Simulation summary

Crystal	Symmetry	Theory	Result	measured
CaTiO3	R-3	r2SCAN meta-GGA	D_calc 3.73 g/cm³; cohesion energy 6.46 eV atom⁻¹	CaTiO3 (perovskite, Pnma): density = 4.0439 g/cm³ (X-ray)
WO3	R3c	r²SCAN+rVV10	formation enthalpy -2.33 eV atom⁻¹	WO3 (P21/c): formation enthalpy = -200.84 kcal/mol, or -2.1773 eV/atom (298 K, yellow form)
Sr8Se5S2	I4/mmm	r²SCANh	theoretical band gap 0.86 eV	-
Cu3AlO6	P-3m1	r2SCAN meta-GGA	formation enthalpy -1.14 eV atom⁻¹	-